Calculations on the product complex of the gas-phase ligand exchange Ru(CH3)Cp(CO)2 + BH3 → RuHCp(CO)2 + BH2CH3 (spin-zero state) with ωB97X-D3(BJ) yield a Ru-C bond length (bond that breaks during the reaction) of 3.72 Å, a ruthenium-carbon bond order from Mayer analysis for the bond that the reaction breaks of 0.00, a B-H bond length (bond that breaks during the reaction) of 1.51 Å, a boron-hydrogen bond order from Mayer analysis for the bond that the reaction breaks of 0.27, a separation of the ruthenium and hydrogen atoms between which the reaction forms a bond of 1.63 Å and a Mayer bond order of the new Ru–H bond made by the reaction of 0.60.
With ωB97X-D3(BJ), we obtain for the transition state of the gas-phase protolysis Ru(dmpd)2 + HCl → Ru(dmpd)Cl + Hdmpd (singlet path, step 1 of 2; Hdmpd: 2,4-dimethyl-1,3-pentadiene, dmpd: 2,4-dimethylpentadienyl) a Ru-C bond length (bond that breaks during the reaction) of 2.14 Å, a ruthenium-carbon bond order from Mayer analysis for the bond that the reaction breaks of 2.56, a H-Cl bond length (bond that breaks during the reaction) of 1.75 Å, a hydrogen-chlorine bond order from Mayer analysis for the bond that the reaction breaks of 0.41, a separation of the ruthenium and chlorine atoms between which the reaction forms a bond of 3.53 Å and a Mayer bond order of the new Ru–Cl bond made by the reaction of 0.10.
With ωB97X-D3(BJ), we obtain for the transition state of the gas-phase protolysis Ru(EtCp)(dmpd) + N2H4 → Ru(NH2NH)(EtCp) + Hdmpd (singlet path; Hdmpd: 2,4-dimethyl-1,3-pentadiene, dmpd: 2,4-dimethylpentadienyl) a Ru···C separation in the bond undergoing cleavage of 2.12 Å, a breaking-bond Ru-C MBO of 1.99, a H···N separation in the bond undergoing cleavage of 1.41 Å, a breaking-bond H-N MBO of 0.30, a Ru-N distance (forming bond) of 2.07 Å and a Mayer bond order of the incipient Ru···N bond of 0.66.
Calculations on the product complex of the gas-phase protolysis Ru(C2H5)Cp(CO)2 + HI → Ru(C2H5)I(CO)2 + CpH (spin-zero state) with ωB97X-D3(BJ) yield a Ru-C bond length (bond that breaks during the reaction) of 2.41 Å, a ruthenium-carbon bond order from Mayer analysis for the bond that the reaction breaks of 0.79, a H-I bond length (bond that breaks during the reaction) of 4.31 Å, a hydrogen-iodine bond order from Mayer analysis for the bond that the reaction breaks of 0.00, a separation of the ruthenium and iodine atoms between which the reaction forms a bond of 2.70 Å and a Mayer bond order of the new Ru–I bond made by the reaction of 0.82.
With ωB97X-D3(BJ), we obtain for the transition state of the gas-phase ligand exchange Ru(EtCp)(dmpd) + AlH3 → RuH(dmpd) + AlH2(EtCp) (singlet path, step 1 of 2; dmpd: 2,4-dimethylpentadienyl) a Ru-C bond length (bond that breaks during the reaction) of 2.17 Å, a ruthenium-carbon bond order from Mayer analysis for the bond that the reaction breaks of 1.48, an Al-H bond length (bond that breaks during the reaction) of 1.60 Å, an aluminum-hydrogen bond order from Mayer analysis for the bond that the reaction breaks of 0.77, a separation of the ruthenium and hydrogen atoms between which the reaction forms a bond of 2.35 Å and a Mayer bond order of the new Ru–H bond made by the reaction of 0.17.
Calculations on the transition state of the gas-phase silylation Ru(CH3)Cp(CO)2 + SiH4 → Ru(SiH3)(CH3)(CO)2 + CpH (singlet pathway) with ωB97X-D3(BJ) yield a Ru···C separation in the bond undergoing cleavage of 2.27 Å, a breaking-bond Ru-C MBO of 1.17, a H···Si separation in the bond undergoing cleavage of 2.39 Å, a breaking-bond H-Si MBO of 0.07, a Ru-Si distance (forming bond) of 2.37 Å and a Mayer bond order of the incipient Ru···Si bond of 0.90.
With ωB97X-D3(BJ), we obtain for the transition state of the gas-phase protolysis Ru(C2H5)Cp(CO)2 + CH3OH → Ru(CH3O)Cp(CO)2 + C2H6 (singlet pathway) a Ru···C separation in the bond undergoing cleavage of 2.36 Å, a breaking-bond Ru-C MBO of 0.47, a H···O separation in the bond undergoing cleavage of 1.37 Å, a breaking-bond H-O MBO of 0.29, a Ru-O distance (forming bond) of 2.17 Å and a Mayer bond order of the incipient Ru···O bond of 0.39.
Calculations on the transition state of the gas-phase silylation Ru(C2H5)Cp(CO)2 + SiH4 → Ru(C2H5)(SiH3)(CO)2 + CpH (singlet path) with ωB97X-D3(BJ) yield a Ru···C separation in the bond undergoing cleavage of 2.19 Å, a breaking-bond Ru-C MBO of 1.17, a H···Si separation in the bond undergoing cleavage of 2.08 Å, a breaking-bond H-Si MBO of 0.18, a Ru-Si distance (forming bond) of 2.43 Å and a Mayer bond order of the incipient Ru···Si bond of 0.72.
Calculations on gaseous Ru(CO)(PMe3)⁻ (doublet, anion of: carbonyl(trimethylphosphine)ruthenium) with ωB97X-D3(BJ) yield a Ru–C interatomic distance (central atom to ligand) of 1.782 Å, a Ru–P distance of 2.153 Å and an angle between the Ru–C and Ru–P bonds of 93 °.
With ωB97X-D3(BJ), we obtain for an intermediate of the gas-phase ligand exchange Ru(EtCp)(dmpd) + AlH3 → RuH(dmpd) + AlH2(EtCp) (singlet, with both the old and the new bonds; dmpd: 2,4-dimethylpentadienyl) a Ru-C bond length (bond that breaks during the reaction) of 2.46 Å, a ruthenium-carbon bond order from Mayer analysis for the bond that the reaction breaks of 0.64, an Al-H bond length (bond that breaks during the reaction) of 1.80 Å, an aluminum-hydrogen bond order from Mayer analysis for the bond that the reaction breaks of 0.46, a separation of the ruthenium and hydrogen atoms between which the reaction forms a bond of 1.68 Å and a Mayer bond order of the new Ru–H bond made by the reaction of 0.47.
With ωB97X-D3(BJ), we obtain for gaseous Ru(CO)2(PF3)⁺ (doublet, cation of: dicarbonyl(trifluorophosphine)ruthenium) a Ru–C interatomic distance (central atom to ligand) of 1.999 Å, a Ru–P distance of 2.159 Å, an angle C-Ru-C of 179 °, a smallest ∠(C–Ru–P) of 89 ° and a largest C–Ru–P bond angle of 90 °.
With ωB97X-D3(BJ), we obtain for the reactant complex of the gas-phase protolysis Ru(EtCp)2 + HCOOH → Ru(EtCp)(HCOO) + EtCpH (singlet; EtCpH: 1-ethylcyclopentadiene) a Ru-C bond length (bond that breaks during the reaction) of 2.16 Å, a ruthenium-carbon bond order from Mayer analysis for the bond that the reaction breaks of 2.44, a H-O bond length (bond that breaks during the reaction) of 0.99 Å, a hydrogen-oxygen bond order from Mayer analysis for the bond that the reaction breaks of 0.87, a separation of the ruthenium and oxygen atoms between which the reaction forms a bond of 3.55 Å and a Mayer bond order of the new Ru–O bond made by the reaction of 0.00.
Calculations on the gas-phase reaction Ru(C2H5)Cp(CO)2 + SiH(OSiH3)3 → RuHCp(CO)2 + Si(OSiH3)3(CH2CH3) (second reactant: a molecular model of a hydride; surface modeled: silica) with ωB97X-D3(BJ) yield a distance between the Ru and C atoms of the reacting bond in the first reactant of 2.13 Å, a Mayer bond order of the first reactant's reacting ruthenium–carbon bond of 0.91, a net charge on the Ru atom in reactant 1 by Hirshfeld partitioning of 0.33 e, a Si–H interatomic distance for the bond undergoing reaction in the second reactant of 1.47 Å, a Si–H Mayer bond order in the second reactant (reacting bond) of 0.97 and a net atomic charge of the reacting Si in reactant 2 by Hirshfeld partitioning of 0.56 e.
With ωB97X-D3(BJ), we obtain for gaseous Ru(CO)2(PF3)⁻ (doublet, anion of: dicarbonyl(trifluorophosphine)ruthenium) a Ru–C interatomic distance (central atom to ligand) of 1.882 Å, a Ru–P distance of 2.103 Å, an angle C-Ru-C of 131 ° and an angle between the Ru–C and Ru–P bonds of 96 °.
Calculations on an intermediate of the gas-phase ligand exchange Ru(EtCp)2 + AlCl3 → Ru(EtCp)Cl + Al(EtCp)Cl2 (singlet state, old and new bonds both present) with ωB97X-D3(BJ) yield a Ru-C bond length (bond that breaks during the reaction) of 2.13 Å, a ruthenium-carbon bond order from Mayer analysis for the bond that the reaction breaks of 1.81, an Al-Cl bond length (bond that breaks during the reaction) of 2.21 Å, an aluminum-chlorine bond order from Mayer analysis for the bond that the reaction breaks of 0.74, a separation of the ruthenium and chlorine atoms between which the reaction forms a bond of 2.50 Å and a Mayer bond order of the new Ru–Cl bond made by the reaction of 0.45.
With ωB97X-D3(BJ), we obtain for the gas-phase ligand exchange Ru(C2H5)Cp(CO)2 + AlH3 → RuH(C2H5)(CO)2 + AlH2Cp a distance between the Ru and C atoms of the reacting bond in the first reactant of 2.25 Å, a Mayer bond order of the first reactant's reacting ruthenium–carbon bond of 1.82, a net charge on the Ru atom in reactant 1 by Hirshfeld partitioning of 0.33 e, an Al–H interatomic distance for the bond undergoing reaction in the second reactant of 1.59 Å, an Al–H Mayer bond order in the second reactant (reacting bond) of 0.95 and a Hirshfeld charge on Al in the second reactant of 0.49 e.
Calculations on the reactant complex of the gas-phase reaction Ru(EtCp)2 + C6H5OH → Ru(OC6H5)(EtCp) + EtCpH (singlet; second reactant: a molecular model of a phenolic hydroxyl; surface modeled: an oxidised carbon mask, or a resist; EtCpH: 1-ethylcyclopentadiene) with ωB97X-D3(BJ) yield a Ru-C bond length (bond that breaks during the reaction) of 2.16 Å, a ruthenium-carbon bond order from Mayer analysis for the bond that the reaction breaks of 2.44, a H-O bond length (bond that breaks during the reaction) of 0.97 Å, a hydrogen-oxygen bond order from Mayer analysis for the bond that the reaction breaks of 0.90, a separation of the ruthenium and oxygen atoms between which the reaction forms a bond of 3.65 Å and a Mayer bond order of the new Ru–O bond made by the reaction of 0.00.
Calculations on the product complex of the gas-phase reaction RuCp2 + Si(NH2)4 → Ru(NHSi(NH2)3)Cp + CpH (singlet; second reactant: a molecular model of an amino group; surface modeled: silicon nitride) with ωB97X-D3(BJ) yield a Ru-C bond length (bond that breaks during the reaction) of 2.14 Å, a ruthenium-carbon bond order from Mayer analysis for the bond that the reaction breaks of 1.41, a H-N bond length (bond that breaks during the reaction) of 2.37 Å, a hydrogen-nitrogen bond order from Mayer analysis for the bond that the reaction breaks of 0.00, a separation of the ruthenium and nitrogen atoms between which the reaction forms a bond of 2.10 Å and a Mayer bond order of the new Ru–N bond made by the reaction of 0.60.
With ωB97X-D3(BJ), we obtain for the transition state of the gas-phase reaction RuCp2 + SiF(OSiH3)3 → RuCpF + Si(OSiH3)3(cyclo[CHCHCHCHCH]) (singlet path, step 1 of 2; second reactant: a molecular model of a fluoride; surface modeled: silica) a Ru-C bond length (bond that breaks during the reaction) of 2.19 Å, a ruthenium-carbon bond order from Mayer analysis for the bond that the reaction breaks of 1.96, a Si-F bond length (bond that breaks during the reaction) of 1.69 Å, a silicon-fluorine bond order from Mayer analysis for the bond that the reaction breaks of 0.77, a separation of the ruthenium and fluorine atoms between which the reaction forms a bond of 2.37 Å and a Mayer bond order of the new Ru–F bond made by the reaction of 0.12.
Calculations on the product complex of the gas-phase reaction RuCp2 + Si(CH3)(OSiH3)3 → Ru(CH3)Cp + Si(OSiH3)3(cyclo[CHCHCHCHCH]) (singlet; second reactant: a molecular model of a methyl; surface modeled: a low-k organosilicate) with ωB97X-D3(BJ) yield a Ru-C bond length (bond that breaks during the reaction) of 2.10 Å, a ruthenium-carbon bond order from Mayer analysis for the bond that the reaction breaks of 2.51, a Si-C bond length (bond that breaks during the reaction) of 3.16 Å, a silicon-carbon bond order from Mayer analysis for the bond that the reaction breaks of 0.04, a separation of the ruthenium and carbon atoms between which the reaction forms a bond of 2.14 Å and a Mayer bond order of the new Ru–C bond made by the reaction of 0.86.
With ωB97X-D3(BJ), we obtain for the gas-phase silylation Ru(CH3)Cp(CO)2 + SiH4 → Ru(SiH3)(CH3)(CO)2 + CpH a distance between the Ru and C atoms of the reacting bond in the first reactant of 2.25 Å, a Mayer bond order of the first reactant's reacting ruthenium–carbon bond of 1.84, a net charge on the Ru atom in reactant 1 by Hirshfeld partitioning of 0.33 e, a H–Si interatomic distance for the bond undergoing reaction in the second reactant of 1.48 Å and a H–Si Mayer bond order in the second reactant (reacting bond) of 0.96.
Calculations on gaseous Ru(CO)5 with PBE0-D3(BJ) yield a r(Ru-C) between the central atom and the ligand of 1.942 Å, an intrinsic atomic orbital (IAO) charge of the central Ru atom of 0.52 e and a QTAIM charge on the central Ru of 0.72 e.
Calculations on the transition state of the gas-phase protolysis RuCp2 + HI → RuCpI + CpH (singlet pathway) with ωB97X-D3(BJ) yield a Ru···C separation in the bond undergoing cleavage of 2.19 Å, a breaking-bond Ru-C MBO of 2.12, a H···I separation in the bond undergoing cleavage of 2.46 Å, a breaking-bond H-I MBO of 0.18, a Ru-I distance (forming bond) of 3.69 Å and a Mayer bond order of the incipient Ru···I bond of 0.19.
With ωB97X-D3(BJ), we obtain for the transition state of the gas-phase reaction Ru(C2H5)Cp(CO)2 + SiH(OSiH3)3 → RuHCp(CO)2 + Si(OSiH3)3(CH2CH3) (singlet path; second reactant: a molecular model of a hydride; surface modeled: silica) a Ru···C separation in the bond undergoing cleavage of 2.25 Å, a breaking-bond Ru-C MBO of 0.44, a Si···H separation in the bond undergoing cleavage of 2.09 Å, a breaking-bond Si-H MBO of 0.16, a Ru-H distance (forming bond) of 1.54 Å and a Mayer bond order of the incipient Ru···H bond of 0.77.
With ωB97X-D3(BJ), we obtain for an intermediate of the gas-phase reaction Ru(C2H5)Cp(CO)2 + cyclo[CH2SiH2CH2SiH2] → Ru(CH2SiH2CH2SiH2CH2CH3)Cp(CO)2 (singlet, whose only reacting bonds are the old Ru-C and the new Ru-C; second reactant: a molecular model of a carbosilane ring of two Si; surface modeled: a low-k organosilicate) a Ru-C bond length (bond that breaks during the reaction) of 2.13 Å, a ruthenium-carbon bond order from Mayer analysis for the bond that the reaction breaks of 0.71, a Si-C bond length (bond that breaks during the reaction) of 3.23 Å, a silicon-carbon bond order from Mayer analysis for the bond that the reaction breaks of 0.00, a separation of the ruthenium and carbon atoms between which the reaction forms a bond of 2.16 Å and a Mayer bond order of the new Ru–C bond made by the reaction of 0.87.
With ωB97X-D3(BJ), we obtain for the transition state of the gas-phase ligand exchange Ru(EtCp)2 + Al(CH3)3 → Ru(EtCp)(CH3) + Al(EtCp)(CH3)2 (2-step reaction in the singlet state, step 1) a Ru-C bond length (bond that breaks during the reaction) of 2.22 Å, a ruthenium-carbon bond order from Mayer analysis for the bond that the reaction breaks of 1.27, an Al-C bond length (bond that breaks during the reaction) of 2.00 Å, an aluminum-carbon bond order from Mayer analysis for the bond that the reaction breaks of 0.89, a separation of the ruthenium and carbon atoms between which the reaction forms a bond of 2.63 Å and a Mayer bond order of the new Ru–C bond made by the reaction of 0.24.
Calculations on the product complex of the gas-phase ligand exchange Ru(C2H5)Cp(CO)2 + BH3 → RuHCp(CO)2 + BH2CH2CH3 (singlet) with ωB97X-D3(BJ) yield a Ru-C bond length (bond that breaks during the reaction) of 3.71 Å, a ruthenium-carbon bond order from Mayer analysis for the bond that the reaction breaks of 0.00, a B-H bond length (bond that breaks during the reaction) of 1.51 Å, a boron-hydrogen bond order from Mayer analysis for the bond that the reaction breaks of 0.27, a separation of the ruthenium and hydrogen atoms between which the reaction forms a bond of 1.63 Å and a Mayer bond order of the new Ru–H bond made by the reaction of 0.59.
Calculations on the gas-phase ligand exchange Ru(EtCp)2 + AlH3 → RuH(EtCp) + AlH2(EtCp) with ωB97X-D3(BJ) yield a distance between the Ru and C atoms of the reacting bond in the first reactant of 2.16 Å, a Mayer bond order of the first reactant's reacting ruthenium–carbon bond of 2.42, a net charge on the Ru atom in reactant 1 by Hirshfeld partitioning of 0.30 e, an Al–H interatomic distance for the bond undergoing reaction in the second reactant of 1.59 Å, an Al–H Mayer bond order in the second reactant (reacting bond) of 0.95 and a Hirshfeld charge on Al in the second reactant of 0.49 e.